Calculated properties

1. tetragonal B2Fe2Ga (I4_1/amd), (112)-oriented surface: r2SCAN meta-GGA work function 4.7 eV
2. hexagonal NiTe, (20-21)-oriented surface: r2SCAN meta-GGA surface energy 0.4 J/m²
3. rucklidgeite (Bi2PbTe4): r²SCAN+rVV10 volume 35 Å³ per atom
4. triclinic CdCu5H4O24Si8 (P-1): r²SCAN+U+rVV10 (remark: the magnetic order is undecided) net magnetic moment 0.0 μB per atom
5. rhombohedral AlInO3 (R3m): r2SCAN meta-GGA net magnetic moment 0.0 μB per atom
6. trigonal Cu5Ni2Sb2Sn6 (P-3m1): r2SCAN meta-GGA bulk modulus 91 GPa
7. tetragonal Nb5O9Sr2 (P4/mmm): r2SCAN meta-GGA density 6.28 g/cm³, energy above competing phases 17 meV/atom, cohesive energy 6.62 eV/atom, states at Fermi level 0.15 per eV per atom
8. monoclinic O3Si2Te (P2_1), (100)-oriented surface: r²SCAN+rVV10 ionization potential 5.8 eV